Calculated properties

RPBE//rev-vdW-DF2 predicts that the reaction CH3CH(CH3)OH* → CH3CH(CH3)O* + H* on Rh(111) precovered with 1.9 (EtCp) per nm² (1.57 nm² cell) (remark: any barrier to entering the layer is left out) has an apparent activation barrier, referenced to the gas-phase reactant of 0.88 eV.
HSE06 on r2SCAN geometries gives an O atom (bonded to 4 In at 2.17 to 2.31 Å) in amorphous indium gallium oxide with an atomic In:Ga ratio of 3:1 (defect-free, quenched sample 6) (remark: such values missed their lab check; a learned potential made the glass) a ¹⁷O C_Q of -1.89 MHz.
HSE predicts that Ti on Hf's site next to interstitial H in HfZrO4 in Pc (polar orthorhombic phase, Hf and Zr in alternate (001) planes, charge 0, spin 1/2, about C1 symmetry, nucleus: O with 1 Hf at 2.03 Å, 1 Zr at 2.12 Å, 1 H at 2.14 Å and 1 Ti at 2.15 Å, 2.15 Å from the atom with the most spin) has a ¹⁷O isotropic hyperfine coupling constant of 2.49 MHz, an axial component of the ¹⁷O hyperfine tensor, (A∥ − A$_{iso}$)/2 of -1.39 MHz, an eQV_zz/h at the ¹⁷O nucleus of 1.68 MHz, a η$_Q$ of 0.51, a net spin within the atom's Voronoi cell of 0.009 electrons and a N$_p$↑ − N$_p$↓ in the atom's PAW sphere of -0.001 electrons.
r2SCAN-D4/SMD//B3LYP-D4 predicts that Si-O scission of Si(CH$_2$OH)(OH)$_2$-OSiH$_3$ by HF$_2$⁻ in water, modelling a low-k film or a silane-derived monolayer (3 further explicit waters, etchant at 1 mol/L, associative path) (remark: this method missed its lab check) has a ΔG of the reactant complex vs. separated reactants (25 °C) of -1.0 kJ/mol, a ΔG$_{TS1}$ relative to the sum of the isolated reactants (Si–F bond making, T = 25 °C) of 29.5 kJ/mol, a Gibbs free energy of the intermediate (adduct) relative to the separated reactants at 25 °C of 17.0 kJ/mol, a free energy of the second transition state (Si–O bond breaking and hydrogen transfer) with respect to the isolated reactants at 25 °C of 33.7 kJ/mol and a relative Gibbs energy of the post-reaction complex (25 °C, separated reactants as zero) of 3.6 kJ/mol.
PBEsol on HSE06 geometries predicts that the Na-vacancy pair (Na$_\text{Mg}$–V$_\text{O}$) in rock-salt magnesium oxide (charge 0, spin 1/2, about C4v symmetry, nucleus: O with 6 Mg at 2.09 to 2.11 Å, 4.66 Å from the atom with the most spin, mean of 4 alike) has a ¹⁷O isotropic hyperfine coupling constant of -2.05 MHz, an axial component of the ¹⁷O hyperfine tensor, (A∥ − A$_{iso}$)/2 of -0.16 MHz, an eQV_zz/h at the ¹⁷O nucleus of -0.05 MHz and a net spin within the atom's Voronoi cell of 0.001 electrons.
harmonic transition-state theory on rev-vdW-DF2 predicts that the reaction Mo(cyclo[CCHCHCHCH])(Cp)* → Mo(Cp)* + cyclo[CCHCHCHCH]* on Si-terminated hexagonal MoSi2(10-11) (remark: this method missed its lab check on barriers; the saddle has no imaginary mode on a rigid slab) has a log10 k$_{fwd}$ (s⁻¹) at 200 °C of 9.0, a log10 k$_{fwd}$ (s⁻¹) at 300 °C of 9.7, a log10 k$_{fwd}$ (s⁻¹) at 400 °C of 10.1 and a log10 of the reverse rate constant in s⁻¹ at 300 °C, per site at unit coverages of 6.7.
ωB97X-D3(BJ) gives the gas-phase protolysis RhCl3 + CH3SH → Rh(CH3S)Cl2 + HCl a r(Rh–S) for the bond formed in the first product of 2.12 Å, a Mayer bond order of the new Rh-S bond in the first product of 1.41, a Hirshfeld partial charge on the Rh atom of the first product of 0.38 e, a d(H–Cl) of the new bond in the second product of 1.28 Å and a BO_Mayer(H–Cl) of the new bond in product 2 of 0.99.
G0W0@ωB97X-D3(BJ)//ωB97X-D3(BJ) gives gaseous SiCl2BrI (name: bromodichloroiodosilane) a binding energy of occupied level 7, counted from the highest, with levels of like energy grouped of 14.1 eV, a binding energy of occupied level 8, counted from the highest, with levels of like energy grouped of 14.5 eV, a binding energy of occupied level 9, counted from the highest, with levels of like energy grouped of 14.9 eV and a binding energy of occupied level 10, counted from the highest, with levels of like energy grouped of 17.7 eV.
harmonic transition-state theory on rev-vdW-DF2 gives the elementary step (CH₃)₂NNH₂* ⟶ CH₃N(CH₂)NH₂* + H* on an Ir(111) surface precovered with hexafluoroacetylacetonate at 1.9 nm⁻² (1.61 nm² cell, hfac: hexafluoroacetylacetonate) (remark: this method missed its lab check on clean surfaces' barriers; any barrier to entering the layer is left out; may be too fast, as any rise to the separated fragments isn't counted) a log10(reaction probability per collision from the gas) at 300 °C, site blocking by the layer ignored of 0.0.
ωB97M-V//ωB97X-D3(BJ) gives the product complex of the gas-phase abstraction Ru(PhEt)(chd) + F → Ru(cyclo[CH2CHCHCHCHCH])(PhEt) + HF (doublet; PhEt: ethylbenzene, chd: 1,3-cyclohexadiene) (remark: not checked against measurements) a ΔH(298 K) relative to separated reactants of -237.8 kJ/mol.
ωB97M-V/SMD//B3LYP-D4 gives the aqueous cleavage of the Mo-O bond of MoO2(OH)-OMoO2OH (a cluster model of MoO3) by HF (6 further explicit waters, etchant at 1 mol/L, a path on which the metal first binds the new group) (remark: this method missed its lab check; the metal has fewer neighbors than in many solids, so may react far more easily than its film; the metal may hold too few waters; ωB97M-V's barriers on metals are below measured ones; forms with a further bridge, which can be much lower, were left out) a maximum Gibbs energy rise from the reactants or any minimum to a later transition state at 25 °C of 51.0 kJ/mol and a log10(k$_{Eyring}$/s⁻¹) per bond at 25 °C with 1 mol/L etchant of 3.9.
HISS + transition-state theory with a kT/h prefactor predicts that a regular O atom near the interface of nitrided SiO2 on the polar faces of 4H-SiC (0.6 Å into the amorphous SiO2 from interface 2, the C face, (000-1), of 4H-SiC against nitrided SiO2, total charge +1, reaction: H in a bond of the channel → H on the interface's O) (remark: one path at one site in one model; not checked against measurements) has a common logarithm of the forward rate coefficient in s⁻¹, with zero-point correction, at 125 °C of -4.1, a common logarithm of the forward rate coefficient in s⁻¹, with zero-point correction, at 400 °C of 3.1, a log10(k$_{rev}$/s⁻¹) with zero-point energy correction at 125 °C of -16.7 and a log10(k$_{rev}$/s⁻¹) with zero-point energy correction at 400 °C of -4.4.
r²SCAN gives dangling bond on a germanium atom with two Ge and one O nearest neighbors, in the vicinity of the GeO$_2$/Ge(001) interface (0.9 Å into the Ge from interface 1, total charge -1, reaction: Ge-H → H in one of that atom's back bonds) (remark: one path at one site in one model; a carrier stays in the bands, so the reacting atoms have another charge; not checked against measurements) an activation barrier in the forward direction of 1.32 eV, a reverse activation energy of 0.58 eV and a ΔE = E$_{final}$ − E$_{initial}$ of 0.74 eV.
B2GP-PLYP-D3(BJ)//ωB97X-D3(BJ) gives the gas-phase dissociative ionization e⁻ + MnCp(CO)2(N2) → MnCp(CO)(N2)⁺ + CO + 2 e⁻ (remark: this method's mean absolute error is over its lab check's limit; a ground state's spin is unsure) a thermochemical threshold at 0 K of 9.14 eV.
GGA-PBEsol predicts that a single Sb adatom on Si(111), with one F on each top Si atom (remark: the same calculation in r2SCAN+rVV10 missed its lab check on barriers; the adatom is metastable, as it's lower once it enters or rearranges the surface; an idealized termination) has a ΔE$_{hop}$, easy direction of 0.007 eV.
r2SCAN+rVV10 predicts that the etch step (*O)SiF3 + H2O(g) → *OH + SiF3(OH)(g) (H2O breaking the last Si-O back bond; once the site has reacted with 2 HF; the site also has a dative bond to *NH2) on amorphous Si$_2$N$_2$O with surface concentrations [NH$_2$] = 1.7 nm⁻², [OH] = 3.4 nm⁻² and [NH] = 3.4 nm⁻² (at the Si that starts bonded to F at 1.64, F at 1.64, F at 1.67, N at 1.74 and O at 1.77 Å, whose 1.77 Å bond breaks, 1.18 nm² cell) (remark: its edge-sharing tetrahedra may be unusually reactive; one patch of a glass that a learned potential made; one site of one small amorphous model; other bonds change too; the reference surface relaxed to a lower form; the surface is metastable, as it has a lower form) has a vacuum-aligned highest occupied level of the product slab, free of gaseous products of -5.04 eV, a lowest unoccupied eigenvalue of the reacted slab, referenced to the vacuum level, with no gas-phase products present of -0.76 eV and an outward surface dipole change per cell from before to after the step, with any gas-phase product removed of 0.54 e Å.
r2SCAN on HSE06 geometries gives Re replacing Zn in wurtzite zinc oxide (charge +2, spin 3/2, about Cs symmetry, nucleus: Zn with 4 O at 1.94 to 1.99 Å, 3.55 Å from the atom with the most spin, mean of 2 alike) (remark: the isotropic part lacks core polarization) an a$_{iso}$(⁶⁷Zn) of 11.0 MHz and a ⁶⁷Zn anisotropic hyperfine constant b (A∥ = a + 2b) of 0.56 MHz.
optB88-vdW on rev-vdW-DF2 geometries gives an ordered monolayer of the carboxylic acid C13H26O2 (R-COOH → RCOO* + H*, R = dodecyl, H* on a surface anion) on bare (10$\bar{1}$0) surface of AlN (remark: not checked against measurements; a small difference, which magnifies errors) a ΔE per added molecule (2.59 → 3.24 molecules/nm², ΔE < 0 favorable) of -6.3 eV and a ΔE per added molecule (3.24 → 4.32 molecules/nm², ΔE < 0 favorable) of -3.8 eV.
r²SCAN gives an O atom (bonded to 1 In, 1 Ga and 2 Zn; 2.85 Å from the defect) at an O vacancy holding one H (charge +1; as H on metal; the missing O was bonded to 2 In and 1 Ga; nearest metals In at 2.0 Å, Ga at 2.0 Å, In at 2.1 Å, Ga at 3.2 Å and Zn at 3.6 Å) in amorphous oxide with a metal composition of In:Ga:Zn = 2:1:2 (remark: not checked against measurements; a learned potential made the glass; includes a lasting rearrangement of the glass; without the cell's charged background, about 0.2 eV higher per unit of positive charge; with the core hole its sign may differ) an initial-state ΔBE(O 1s) vs. the O mean in the defect-free film of 0.35 eV and an O 1s BE shift (initial state only, same atom, defective minus pristine) of -0.13 eV.
binary-encounter-Bethe (BEB) theory on Hartree-Fock orbitals with an ωB97M-V threshold gives gaseous XeF (name: xenon monofluoride) (remark: this method missed its lab check; its ionization threshold is unsure) a peak electron-impact TICS of 5.69 Å².
r²SCAN gives a Zn atom (bonded to 5 O; 3.68 Å from the defect) at an O vacancy holding one H (charge +1; as H on metal; the missing O was bonded to 1 Ga and 2 Zn; nearest metals Zn at 1.8 Å, Ga at 1.8 Å, Ga at 2.8 Å, Zn at 2.9 Å and Zn at 3.4 Å) in amorphous In-Ga-Zn oxide (In:Ga:Zn = 1:3:6) (remark: such values missed their lab check; a learned potential made the glass) a nuclear quadrupole coupling constant C_Q of ⁶⁷Zn of 17.7 MHz and an asymmetry parameter η of the electric field gradient tensor of 0.76.
HISS gives oxygen vacancy near the Al$_2$O$_3$/Ge(001) interface (0.4 Å into the amorphous Al2O3 from interface 1, the upper (001) face of Ge against Al2O3) (remark: one site in one model; one charge is only metastable; includes a wider rearrangement of the stack; the carrier is trapped on other atoms nearby; its rebonding leaves an atom further out short of a bond; the same calculation in HSE06 missed its lab check) an E(0/-1) − E$_V$, with E$_V$ of Ge of 1.72 eV and an E(0/-2) − E$_V$, with E$_V$ of Ge of 1.25 eV.
RPBE gives SrF2 in Fm-3m (fluorite-type structure, in shear on (001) along [110], other stresses relaxed) (remark: the same calculation in r2SCAN missed its lab check; in r2SCAN an instability sets in before the peak) a theoretical strength in shear τ$_{th}$ (first local maximum of the Cauchy stress) of 3.59 GPa.
r2SCAN+rVV10 gives the reaction Mg(C5H5)2(g) + NH2* → NH(MgC5H5)* + C5H6(g) (exchange with a surface group; the two bonds swap partners) at a surface Ga atom on otherwise H-terminated In$_{0.25}$Ga$_{0.75}$N(0001) (H on three top atoms in four, a neighbouring Ga bears H, 1.11 nm² cell) (remark: not checked against measurements; a barrierless path may exist; a higher saddle may lie on the way; one random arrangement of the alloy; the saddle covers only a later part of the step; the saddle covers only part of the step) a reverse barrier relative to an intermediate state of 1.13 eV.